Formula; Space group; Case; Theory; Remark; Result
SnSiO4; P21; +0.75% uniaxial strain along [001]; GGA-PBE; -; computed VBM–CBM gap 2.96 eV
TiSe2; -; sheet; RPBE; doubtful; min. optical phonon freq. at Γ (imag. as negative) 104.1 cm⁻¹
ordered PdGe0.25Si0.75; No. 4; -; PET-OMat-S (machine-learned potential); -; average volume per atom 15.5 Å3/atom
Ge5C7; No. 156; -1% (0001) biaxial strain; GFN1-xTB (tight binding); -; average volume per atom 11.4 Å3/atom
HfVO4; No. 109; -; revPBE; -; "average DOS within approximately ±0.4 eV of the Fermi level 0.358 states/eV per atom; spin polarisation in the vicinity of the Fermi level 97.78 %; maximum spin magnetic moment on a single atom 0.810 μB"
ordered Sc0.75Al0.25N; No. 187; -; GGA-PBEsol; -; E_f -1.71 eV atom⁻¹
AuSn2Sb2; No. 21; -; SevenNet-l3i5 (machine-learned potential); -; average volume per atom 26.6 Å3/atom
MoTiIrAl6; P2; at 7.5 GPa; GGA-PBEsol; -; average DOS within approximately ±0.2 eV of the Fermi level 0.557 states/eV per atom
ordered YSc0.5In0.5N2; No. 8; -; LDA (VWN); -; computed E_g^dir 1.249 eV
alpha-SnSe; Pnma; +1% uniaxial strain along [100]; LAK; doubtful: the k-points may have missed a band edge, or a crossing of bands; electron effective mass 0.23 m_0
Au2AgSn3; No. 167; -; GGA-PBEsol; -; average volume per atom 22.5 Å3/atom
ordered AlSe0.5S0.5; -; isolated sheet, constrained to the Ga2SeS lattice; r²SCAN; -; ionization potential (IP) 6.15 eV